Simulation summary

Ta3Mo4 (I4/mmm, no. 139)
functional: r²SCAN
electronic density of states near the Fermi level (within about 0.2 eV): 0.504 states/eV per atom

AuCu3-type YTl3, (111)-oriented surface, 10.8 Å film
functional: HSE
remark: doubtful
electronic density of states near the Fermi level (within about 0.2 eV): 0.495 states/eV per atom